Computed values

r2SCAN with HSE06 band edges gives Sc at the C position (ScC) in silicon carbodiimide nitride (Si2CN4) [No. 41] (remark: less sure for a partly filled d or f shell; an unsure finite-size correction; the host's gap may be too narrow; this method missed its lab check) a trap level E_t − E_v (2+/3+) of 1.12 eV and a trap depth E_c − E_t (2+/3+) of 4.65 eV.
HSE06 gives Ge on S's site in free-standing monolayer 1T-HfS2 (remark: such values missed their lab check) a trap level E_t − E_v (0/2+) of 1.56 eV, a trap depth E_c − E_t (0/2+) of 0.62 eV and a (+2/0) charge transition level relative to the vacuum level of -5.50 eV.